{"compound": "TiN(100) surface, no adsorbates or surface termination groups", "system": "reaction SiH2Cl2 → SiH2Cl* + Cl* (dissociative adsorption), slab model with a 1.16 nm² lateral cell", "method": "r²SCAN+rVV10", "remark": "its electronic state is in doubt", "ZPE shift of the forward reaction barrier, from the adsorbed state [eV]": -0.02, "ΔE_ZPE of the TS with respect to the separated reactants [eV]": 0.03, "change in zero-point energy from the separated reactants to the product [eV]": 0.03}
{"compound": "Si0.5Ge0.5(100)-(2×1), with one Cl on each dimer atom", "system": "surface Cl atom (bonded to Si of the adsorbate; 2.3 Å above the adsorbate-free surface's top heavy atom) beside reacted SiH3(NiPr2) (split into C6H16ClNSi (with Cl from the slab, with no bond to the surface) and H (on Ge)), coverage 0.82 per nm²", "method": "r²SCAN+rVV10", "remark": "one random arrangement of the alloy; other products may be lower", "surface–adsorbate Cl–Si bond length [Å]": 2.09}
{"compound": "monoclinic HfO2 with a fluorinated (001) face carrying bridging fluorine at an areal density of 7.6 nm⁻²", "system": "F atom (in ClF2; bonded to Cl; F-Cl 1.71 Å) of reacted ClF3 (split into ClF2 (on O) and F (on Hf)), coverage = 0.95/nm2", "method": "PBEsol ΔSCF on r²SCAN+rVV10 geometries", "remark": "its lab check passed, but had no case like this; one of several forms of this termination; the surface is metastable, as it has a lower form; other products may be lower", "F 1s binding energy (referenced to the vacuum level of the adsorbate-free surface, calibrated to one measured line) [eV]": 690.43}
{"compound": "reaction RuCp2* → Ru(Cp)* + (Cp)* on Ru(10-15) precovered with 11.8 H per nm²", "system": "slab area 1.69 × 10⁻¹⁴ cm² per cell", "method": "optB88-vdW//rev-vdW-DF2", "remark": "the same calculation in rev-vdW-DF2 missed its lab check on clean surfaces' barriers; an adsorbate's ring lies on the surface, and has nearly left its metal", "transition-state energy relative to the adsorbed reactant [eV]": 0.08}
{"compound": "bare α-Al2O3(0001)", "system": "Cl atom (bonded to P; one of 3 alike) of intact adsorbed PCl3, coverage 0.73 per nm²", "method": "r²SCAN on r²SCAN+rVV10 geometries", "remark": "at best metastable, as a reacted form is lower", "Q_Bader of Cl (ground state) [e]": -0.53}
{"compound": "sphalerite ZnSe", "system": "missing Zn atom paired with a missing Se atom, most stable geometry for each charge state", "method": "DFT (r2SCAN)", "remark": "not checked against measurements", "algebraically smallest eigenvalue of Pij, the elastic dipole tensor, in the +1 charge state with EF at the valence-band edge (positive if the crystal expands) [eV]": -0.6, "second-largest principal value of the elastic dipole tensor Pij at q = +1 with the Fermi level at the valence band edge (positive sign for expansion) [eV]": 2.2, "largest principal value of the elastic dipole tensor in charge state +1 with the Fermi level at the VBM (positive for lattice expansion) [eV]": 3.4}
{"compound": "vapor-phase SiF2 insertion into a bond of Si(CH3)4 producing CH3Si(CH3)2SiF2CH3", "method": "transition-state theory with Eckart tunneling on PBE0-D3(BJ)//ωB97X-D3(BJ)", "remark": "the same calculation in ωB97M-V missed its lab check on rates; may be far slower at low pressure", "log10(k∞/cm³ molecule⁻¹ s⁻¹) at 100 °C": -31.0, "log10(k∞/cm³ molecule⁻¹ s⁻¹) at 200 °C": -27.5, "log10(k∞/cm³ molecule⁻¹ s⁻¹) at 300 °C": -25.2, "log10(k∞/cm³ molecule⁻¹ s⁻¹) at 400 °C": -23.6}
{"compound": "amorphous In-Ga oxide (In:Ga = 1:5)", "system": "Ga atom (bonded to 4 O; 3.34 Å from the defect) at an O vacancy holding one H (charge +1; as H on metal; the missing O was bonded to 1 In and 2 Ga; nearest metals Ga at 1.7 Å, Ga at 1.8 Å, In at 2.6 Å, Ga at 3.3 Å and In at 3.7 Å)", "method": "HSE06 on r²SCAN geometries", "remark": "such values missed their lab check; a learned potential made the glass", "⁷¹Ga quadrupole coupling C_Q (eQV_zz/h) [MHz]": -16.0}
{"compound": "w-AlN", "system": "Cl replacing N, total magnetic moment 0 μB for q = +2 and 1 μB for q = +1", "method": "DFT (r2SCAN)", "remark": "such barriers missed their lab check, and real ones can be far lower", "classical thermal barrier for hole capture from the 1D configuration-coordinate model, starting charge state +1 [eV]": 1.89}
{"compound": "gaseous SiH(NHtBu)", "system": "name: (tert-butylamido)hydridosilicon", "method": "binary-encounter-Bethe (BEB) theory on G0W0 levels//ωB97X-D3(BJ)", "remark": "not checked against measurements", "Maxwellian electron-impact ionization rate coefficient at Te = 2 eV [m³/s]": 6.9e-16, "Maxwellian electron-impact ionization rate coefficient at Te = 3 eV [m³/s]": 4.8e-15, "Maxwellian electron-impact ionization rate coefficient at Te = 5 eV [m³/s]": 2.8e-14, "Maxwellian electron-impact ionization rate coefficient at Te = 10 eV [m³/s]": 1.4e-13}
{"compound": "diamond cubic Si", "system": "Co interstitial paired with a substitutional Zn atom, charge 0, spin 1/2, about Cs symmetry, nucleus: Si with 4 Si at 2.33 to 2.39 Å and 1 Co at 2.46 Å, 2.46 Å from the atom with the most spin", "method": "r²SCAN on HSE06 geometries", "remark": "the ground state is unsure; may be spin-contaminated; the isotropic part lacks core polarization", "²⁹Si Fermi contact term [MHz]": -24.3, "anisotropic HF interaction constant b for ²⁹Si (defined by A∥ = a + 2b) [MHz]": 3.27}
{"compound": "4H-SiC", "system": "S replacing C paired with B replacing Si, 4H polytype, charge 0, spin 1/2, on the hexagonal site of C and the hexagonal site of Si, about Cs symmetry, nucleus: B with 3 C at 1.69 Å and 1 S at 2.09 Å, part of the defect, 3.61 Å from the atom with the most spin", "method": "hybrid DFT (HSE06)", "remark": "the cell is far too small for this state; sensitive to the k-mesh; in a test radical the isotropic part was over 25% off the all-electron value", "boron-11 hyperfine tensor eigenvalue closest to zero [MHz]": -0.01, "middle ¹¹B hyperfine tensor eigenvalue (ordered by magnitude) [MHz]": 0.05, "largest-magnitude principal value of the ¹¹B hyperfine tensor [MHz]": 0.42, "core-polarization contribution to the ¹¹B isotropic hyperfine coupling constant [MHz]": -0.07}
{"compound": "an O vacancy near the interface of Al2O3 on Ga-terminated GaAs(001)", "system": "0.1 Å into the amorphous Al2O3 from interface 1, the upper cation-terminated (001) face of GaAs against Al2O3", "method": "DFT (r2SCAN)", "remark": "one site in one model; one charge is only metastable; the glass itself may hold the carrier; the same calculation in HSE06 missed its lab check", "ε(-1/-2) − E_VBM, GaAs [eV]": 1.20}
{"compound": "aqueous NH3-assisted H2O2 oxidation of the Ge-H bond of GeH2(SiH3)-H, a cluster model for SiGe", "system": "1 mol dm⁻³ preassociated etchant, 3 further water molecules treated explicitly, oxidation in one elementary step", "method": "ωB97M-V/SMD//B3LYP-D4", "remark": "this method missed its lab check; B3LYP-D4 and ωB97M-V disagree, so the saddle may be misplaced; probably too high, as this functional overestimates saddles with a long O-O bond; ωB97M-V's barriers for Ge and SiGe are far above those from measured etch rates", "ΔE‡_elec(gas) contribution to ΔG‡ (25 °C) [kJ/mol]": 130.8, "continuum solvation contribution to the Gibbs energy of activation at 25 °C [kJ/mol]": -15.7, "ΔZPE‡ at 25 °C [kJ/mol]": -3.9, "thermal enthalpy term ΔH‡_therm of the Gibbs energy of activation at 25 °C [kJ/mol]": 1.4, "entropy correction (-TΔS) to the Gibbs activation energy at 25 °C [kJ/mol]": 47.3}
{"compound": "ordered Hf0.5Zr0.5O2", "space_group": "#7", "system": "missing O atom paired with Sc replacing Hf, ferroelectric orthorhombic phase with alternating (001) planes of Hf and Zr, q = -1, at the O site neighboring 2 Hf at 2.13–2.25 Å and 2 Zr at 2.13–2.26 Å", "method": "DFT (r2SCAN)", "remark": "the vacancy's electrons may be shared out unevenly", "Bader effective charge of an individual O atom at a distance of 3.0 Å from the defect center [e]": -1.32, "Bader effective charge of an individual O atom at a distance of 3.1 Å from the defect center [e]": -1.33, "average Bader charge of 2 O atoms 3.2 Å from the defect center [e]": -1.34, "Bader effective charge of an individual O atom at a distance of 3.5 Å from the defect center [e]": -1.32, "Bader effective charge of an individual O atom at a distance of 3.6 Å from the defect center [e]": -1.35, "Bader effective charge of an individual O atom at a distance of 4.2 Å from the defect center [e]": -1.33}
{"compound": "bare β-Si3N4(0001)", "system": "band of the antisymmetric deformation of CH3 bonded to two Si (mixed with the antisymmetric deformation of CH3 bonded to N; the higher in wavenumber of 2 such; one mode per cell) at the reacting site after the step SiMe3(NMe2) → SiMe3* + NMe2*, 1.5 nm² cell", "method": "DFT (PBEsol)", "remark": "such values missed their lab check in r2SCAN+rVV10; the product may have lower forms", "wave number (harmonic) [1/cm]": 1391}
{"compound": "indium gallium oxide (amorphous, 2 In per 1 Ga)", "system": "O atom (of a hydroxyl; neighbours In at 2.17 Å (which has 6 O), In at 2.19 Å (6 O), In at 2.24 Å (6 O); H at 1.013 Å; 1.01 Å from the defect) at interstitial H (charge +1; as a hydroxyl; nearest metals In at 2.4 Å, In at 2.6 Å, In at 2.7 Å, In at 2.7 Å and Ga at 2.9 Å), 1 eV broadening, energies calibrated against the measured ZnO peak", "method": "LAK with a full core hole on r²SCAN geometries", "remark": "such values missed their lab check; a learned potential made the glass", "photon energy at which the O K-edge absorption cross section first reaches 0.25 Mb [eV]": 533.40, "O K-edge XAS centroid (528–548 eV) [eV]": 539.59, "E_peak (O K-edge XAS, peak 1 of 4) [eV]": 534.6, "O K-edge absorption peak energy (2nd of 4 peaks) [eV]": 538.1, "energy of the 3rd of 4 absorption maxima at the oxygen K edge [eV]": 540.3, "oxygen K-edge absorption peak energy (4th of 4 peaks) [eV]": 546.8}
{"compound": "bare W(110)", "system": "Co atom (in C5H5Co; bonded to 5 C, and to 4 W of the surface) of the adsorbed product of the step Co(C5H5)(CO)* → Co(C5H5)* + CO* (earlier: CoCp(CO)2 dissociates at its bond to CO), coverage 0.88 per nm²", "method": "r²SCAN ΔSCF on r²SCAN+rVV10 geometries", "remark": "not checked against measurements; the product may have lower forms; less sure for a transition metal in a compound", "core-level Co 2p3/2 binding-energy shift (relative to Co bonded to 7 C in gaseous CoCp(CO)2, after adding the adsorbate-free surface's work function) [eV]": -2.84, "initial-state part of the Co 2p3/2 shift (relative to Co bonded to 7 C in gaseous CoCp(CO)2, after adding the adsorbate-free surface's work function) [eV]": 0.38, "final-state (screening) part of the Co 2p3/2 shift (relative to Co bonded to 7 C in gaseous CoCp(CO)2, after adding the adsorbate-free surface's work function) [eV]": -3.22}
{"compound": "ZnF2(110) + 1 ZnF2 unit", "system": "reaction Zn* + 2 F* + PMe3(g) → ZnF2(PMe3)(g) at the added Zn atom (originally bonded to 5 F), periodic surface cell, 1.65 nm² in area", "method": "ωB97M-V//r²SCAN+rVV10", "remark": "not checked against measurements", "overall reaction energy, normalized per atom removed [eV]": 1.41}
{"compound": "clean Mo(110)", "system": "band of the antisymmetric C-H stretch of CH3 bonded to N (2 modes per cell) at the reacting site after the step SiMe3(NMe2) → SiMe3* + NMe2*, computational cell 1.1 nm² in area", "method": "rev-vdW-DF2", "remark": "such values missed their lab check in r2SCAN+rVV10; the product may have lower forms", "intensity-weighted band center in the harmonic approximation [1/cm]": 2926}
{"compound": "reaction Ti(N(CH3)2)2Cl2* = Ti(N(CH3)2)Cl2* + N(CH3)2* on the Ti5Si3(0001) surface terminated by Si/Ti", "method": "rev-vdW-DF2", "remark": "this method missed its lab check; the program warned about an electronic state; the barrier may be far too high, as the path may not begin at the reactant's lowest pose; it probably has a faster way to split", "transition-state energy relative to the adsorbed reactant [eV]": 0.53, "transition-state energy referenced to the vapor-phase reactant [eV]": -2.86}
{"compound": "interstitial In in amorphous La2O3", "system": "averaged over the lowest-energy site in each cell", "method": "DFT (r2SCAN)", "remark": "not checked against measurements; a learned potential made the glass", "(3+/+) defect level above the top of the valence band [eV]": 1.59}
{"compound": "oxidative addition RhH(CO)3(g) + SiHCl3(g) → RhH2(SiCl3)(CO)3(g)", "method": "transition-state theory with Eckart tunneling on ωB97M-V//ωB97X-D3(BJ)", "remark": "this method missed its lab check on rates; overstated, as the saddle lies below the reactants; may be far slower at low pressure", "log10 P_rxn (per collision, T = 100 °C, high-pressure limit)": -4.5, "log10 P_rxn (per collision, T = 200 °C, high-pressure limit)": -4.9, "log10 P_rxn (per collision, T = 300 °C, high-pressure limit)": -5.1, "log10 P_rxn (per collision, T = 400 °C, high-pressure limit)": -5.3}
{"compound": "reaction Ir(MeCp)(cod)* + O* → Ir(MeCp)* + cyclo[CH(O)CH2CH2CHCHCH2CH2CH]* on Ir(100)", "system": "cod: 1,5-cyclooctadiene", "method": "harmonic transition-state theory on RPBE//rev-vdW-DF2", "remark": "the path may rise further; only an estimate, as no saddle converged; further bonds break past the saddle", "common logarithm of the rate constant of the forward reaction in s⁻¹ per site, at 200 °C and unit coverages": -6.5, "common logarithm of the rate constant of the forward reaction in s⁻¹ per site, at 300 °C and unit coverages": -2.8, "common logarithm of the rate constant of the forward reaction in s⁻¹ per site, at 400 °C and unit coverages": -0.3, "lg(k_rev/s⁻¹) at 300 °C, site-normalised, unit coverages": -20.1}
{"compound": "monoclinic ZrO2", "space_group": "P21/c", "system": "Mg on Zr's site next to a vacancy of O, charge +1, spin 1/2, on the O site with 3 Zr at a mean 2.09 Å, about C1 symmetry, nucleus: O with 1 Mg at 2.19 Å and 2 Zr at 2.21 to 2.31 Å, with the most spin", "method": "r²SCAN on HSE06 geometries", "remark": "this charge is never the stable one; in a test radical the isotropic part was over 25% off the all-electron value", "isotropic part of the ¹⁷O hyperfine tensor [MHz]": -89.8, "A_dip(¹⁷O) (A∥ = A_iso + 2A_dip) [MHz]": -115}
{"compound": "gallium zinc oxide (amorphous, 5 Ga per 1 Zn)", "system": "O atom (bonded to 2 Ga and 1 Zn; 2.79 Å from the defect) at an O vacancy holding one H (charge -1; as H on metal; the missing O was bonded to 3 Ga; nearest metals Ga at 1.8 Å, Ga at 1.8 Å, Ga at 2.5 Å, Ga at 3.4 Å and Ga at 3.7 Å)", "method": "DFT (r2SCAN)", "remark": "not checked against measurements; a learned potential made the glass; metals trap two of the electrons; without the cell's charged background, about 0.2 eV higher per unit of positive charge; with the core hole its sign may differ", "O 1s XPS binding energy shift (initial-state approximation) referenced to the mean of all O sites in the defect-free film [eV]": -0.15, "initial-state ΔBE(O 1s) vs. the same atom without the defect [eV]": -0.24}
{"compound": "amorphous Al2O3 between Mo(110) electrodes with 6.2 more O per nm²", "system": "O atom (bonded to 3 Al at 1.76 to 1.83 Å; 2.5 Å from the defect's centre; 3.3 Å into the amorphous Al2O3 from the electrode's outer plane) at an O vacancy (3.7 Å into the amorphous Al2O3 from the electrode's outer plane) in a stack", "method": "DFT (r2SCAN)", "remark": "one small model of the interface; the stack has a lower, rebuilt form", "topological (Bader) charge of O in the ground state [e]": -1.77, "number of electrons gained by the core-ionized atom in bands within ~1 eV of EF": 0.00}
{"compound": "amorphous In-Ga-Zn-O (In:Ga:Zn = 1:1:2)", "system": "O atom (bonded to 1 In, 1 Ga and 1 Zn; 3.52 Å from the defect) at an O vacancy (charge +2; the missing O was bonded to 4 Zn; nearest metals Zn at 2.2 Å, Zn at 2.5 Å, Zn at 2.6 Å, Ga at 3.3 Å and Ga at 3.6 Å)", "method": "LAK on r²SCAN geometries", "remark": "such values missed their lab check; a learned potential made the glass", "NQCC C_Q for ¹⁷O [MHz]": 3.66}
{"compound": "interstitial H near the interface of Al2O3 on In-terminated InAs(001)", "system": "4.5 Å into the amorphous Al2O3 from interface 2, the lower cation-terminated (001) face of InAs against Al2O3, bonded to 1 O at charge +1, bonded to 2 Al at charge -1", "method": "TASK", "remark": "one site in one model; shallow levels aren't counted; includes a wider rearrangement of the stack", "q (E_VBM ≤ EF ≤ E_CBM, InAs) [e]": 1}
{"compound": "zinc blende CdTe", "space_group": "#216", "system": "missing Cd atom paired with F replacing Te, charge -1, Cs symmetry, local vibrational mode: the 2nd highest of 2", "method": "HSE06 at r²SCAN's lattice", "ω_harm (64-site cell, 1 k-point) [1/cm]": 194}
{"compound": "ordered ZnSe0.25S0.75", "space_group": "#215", "system": "Cl interstitial, chemically ordered alloy", "method": "DFT (r2SCAN)", "Q_Bader(Cl), q = -1 [e]": -0.66}
{"compound": "the aqueous cleavage of the Al-P bond of AlCl2(H2O)-PH2 (a cluster model of AlP) by H3PO4", "system": "3 further explicit waters, etchant at 1 mol/L, a path on which the metal first binds the new group", "method": "LC-ωPBE-D3(BJ)/SMD//B3LYP-D4", "remark": "this method missed its lab check; includes the metal's uptake of water; the metal may hold too few waters", "Gibbs free energy of the reactant complex relative to the separated reactants at 25 °C [kJ/mol]": -5.3, "G(TS1) − G(separated reactants) for H transfer at 25 °C [kJ/mol]": -2.3, "relative free energy of intermediate 1 from the separated reactants, bond intact and no new group except water on the metal, 25 °C [kJ/mol]": -82.7, "ΔG(IM2) relative to isolated reactants (bond unbroken, new metal-bound group other than H₂O, T = 25 °C) [kJ/mol]": -60.6, "ΔG(TS3, H transfer) vs. separated reactants at 25 °C [kJ/mol]": -56.1, "ΔG of INT3 vs. separated reactants (bond intact, new ligand other than H2O on the metal, 25 °C) [kJ/mol]": -104.9}